Within harmonic transition-state theory on r2SCAN+rVV10//rev-vdW-DF2, the reaction Rh(hfac)(CO)2* + O* → Rh(CO)2* + CF3C(O)2CHC(CF3)O* on Rh(211) (hfac: hexafluoroacetylacetonate) (remark: the same calculation in rev-vdW-DF2 missed its lab check on barriers; the path may rise further; the barrier may be too low, as DFT didn't follow the whole path; a much lower path may exist; only an estimate, as no saddle converged; the slab's lower magnetic state isn't used) is found to have a log10 of the forward rate coefficient in s⁻¹ per surface site at 200 °C, for unit coverages of the reactants of -1.5, a log10 of the forward rate coefficient in s⁻¹ per surface site at 300 °C, for unit coverages of the reactants of 0.8, a log10 of the forward rate coefficient in s⁻¹ per surface site at 400 °C, for unit coverages of the reactants of 2.5 and a 300 °C reverse rate constant per site at unit coverages, log10(k/s⁻¹) of 3.7.